Simulation summary

| Compound | System | Method | Zero-point correction to the activation barrier (from the adsorbed state) [eV] | Zero-point correction to the transition-state energy (relative to the separated reactants) [eV] | Zero-point correction to the adsorption energy before reaction [eV] | Zero-point correction to the reaction energy (from the separated reactants to the separated products) [eV] |
|---|---|---|---|---|---|---|
| α-quartz SiO₂(0001) with 9.7 geminal silanols per nm² | reaction O-H* + AlMe3 → O-AlMe2* + CH4 (first ligand exchange), 1.44 nm² surface cell | r²SCAN+rVV10 | -0.09 | -0.03 | 0.07 | 0.02 |